crystal & space group & system & method & result \\
\hline
TiAs & P-6m2 & - & GGA-PBEsol & lowest optical phonon at the zone centre (negative if imaginary) 262.2 cm⁻¹ \\
TaVIr$_6$Al$_4$ & I4/mmm, #139 & +2.4% uniaxial strain along [001] & GGA-PBEsol & volume 13.9 Å³/atom \\
SrAgZnGa$_2$ & I$\bar{4}$m2, #119 & - & vdW-DF-cx & formation energy -0.40 eV/atom \\
hexagonal Gd2O3 & P-3m1 & - & MACE-MPA-0 (machine-learned potential) & lowest optical phonon at the zone centre (negative if imaginary) 90.90 cm⁻¹ \\